Cr2Pd9Au (space group P4/mmm, No. 123) by r2SCAN → largest spin moment within a sphere 3.33 μB
VFeRu3 (space group P-1, No. 2) by r2SCAN → largest spin moment within a sphere 2.74 μB
LaCoCuGa2 (space group P4/nmm) by r2SCAN → largest spin moment within a sphere 1.28 μB
CsNiScS3 (space group P21/m) by r2SCAN+rVV10 → largest spin moment within a sphere 1.10 μB
Rb3PtO2 (space group Pnnm) by r2SCAN+rVV10 → largest spin moment within a sphere 0.40 μB, best other order less best altermagnet -0.7 meV per magnetic atom
GdPdSi (space group Pmmn) by r2SCAN → largest spin moment within a sphere 7.11 μB, best other order less best altermagnet -4.8 meV per magnetic atom
Li3CePu2Se6 (space group C2/m, No. 12) by r2SCAN → largest spin moment within a sphere 4.82 μB
SrPdO(AsO4) (space group C2/c, No. 15) by r2SCAN → largest spin moment within a sphere 0.22 μB, mean spin splitting in the top 1 eV of filled states 0.030 eV, mean spin splitting in the bottom 1 eV of empty states 0.024 eV, best other order less best altermagnet -0.3 meV per magnetic atom
Fr3PtO4 (space group I4/mmm) by r2SCAN → largest spin moment within a sphere 0.84 μB
CaLa2Ni2Pt7 (space group R-3m, No. 166) by r2SCAN → largest spin moment within a sphere 0.64 μB
ordered Rb1.5Li0.5CoBr4 (space group P-3m1, No. 164) by r2SCAN+U+rVV10 → largest spin moment within a sphere 2.58 μB
Zr3Co2AuAl3 (space group P-62m, No. 189) by r2SCAN → largest spin moment within a sphere 1.27 μB, mean spin splitting in the top 1 eV of filled states 0.013 eV, mean spin splitting in the bottom 1 eV of empty states 0.013 eV, largest spin polarisation of a current 0.0 %, best other order less best altermagnet 28 meV per magnetic atom
Mn2Pd8Sb (space group C2/m, No. 12) by r2SCAN → largest spin moment within a sphere 4.14 μB
Ca6Fe2Sn7 (space group C2/m) by r2SCAN → largest spin moment within a sphere 2.88 μB
La2CrAl3 (space group R-3m, No. 166) by r2SCAN → largest spin moment within a sphere 3.70 μB
Rb2MnTiS4 (space group Fddd) by r2SCAN+rVV10 → largest spin moment within a sphere 3.96 μB
Fe5Ge3 (space group Cmcm, No. 63) by r2SCAN → largest spin moment within a sphere 2.82 μB, best other order less best altermagnet -198 meV per magnetic atom; vs observed: Fe5Ge3 (B8_2, P63/mmc): ordered moment 1.9 μB (for Fe, 0 K, 2d site)
AgCrTiS4 (space group I2_12_12_1, No. 24) by r2SCAN → largest spin moment within a sphere 2.77 μB
LaFeNiSi2 (space group I-4m2, No. 119) by r2SCAN → largest spin moment within a sphere 2.25 μB
PaNbMoO6 (space group P-31c, No. 163) by r2SCAN+U → largest spin moment within a sphere 1.83 μB
Tl3Ac2NpS6 (space group C2/m, No. 12) by r2SCAN+rVV10 → largest spin moment within a sphere 3.63 μB
SrVRuAs2 (space group I-4m2, No. 119) by r2SCAN → largest spin moment within a sphere 1.36 μB
MgTiCo2 (space group Fm-3m, No. 225) by r2SCAN → largest spin moment within a sphere 1.15 μB
Sc5In3 (space group Cmmm) by r2SCAN → largest spin moment within a sphere 0.75 μB